Simulation summary

| compound | space group | theory | remark | surface energy [J/m²] |
|---|---|---|---|---|
| (010)-oriented PbS8SrTi2Tl4 surface | P2 | r2SCAN+rVV10 | - | 0.3 |
| (201)-oriented C5Nb5Zr surface | C2/m | DFT-r2SCAN | - | 2.3 |
| (13-1)-oriented As2Ba4Pd surface | Cc | r2SCAN+rVV10 | may be polar | 0.7 |
| (0001)-oriented ternary skutterudite Ge3Ir2Se3 surface | - | DFT-r2SCAN | - | 1.0 |